{"compound": "Cs2SnP2Se6", "space_group": "P21/c", "method": "r2SCAN+D3", "formation enthalpy [eV per atom]": -0.7}